{"compound": "PbCd₂STe₂", "space_group": "P3m1, no. 156", "system": "neutral point defect Va_Pb, 24-site supercell", "method": "r2SCAN", "mean radial displacement of the defect's first coordination shell (positive outward) [Å]": 0.026, "largest displacement of a host atom [Å]": 0.304}
{"compound": "CaCO₃-IIIb", "system": "neutral point defect Va_Ca (8-fold site), 40-site supercell", "method": "r2SCAN", "mean radial displacement of the defect's first coordination shell (positive outward) [Å]": 0.122, "largest displacement of a host atom [Å]": 0.287}
{"compound": "CoNi₆Ge₄", "space_group": "P3m1, no. 156", "system": "neutral point defect Va_Ge (next to 8 Ni), 33-site supercell", "method": "r2SCAN", "mean radial displacement of the defect's first coordination shell (positive outward) [Å]": 0.117, "largest displacement of a host atom [Å]": 0.180}
{"compound": "Si₃C₂Ge", "space_group": "C222, no. 21", "system": "neutral point defect Va_Si (next to 3 C and 1 Ge), 24-site supercell", "method": "PBEsol", "mean radial displacement of the defect's first coordination shell (positive outward) [Å]": -0.432, "largest displacement of a host atom [Å]": 1.885}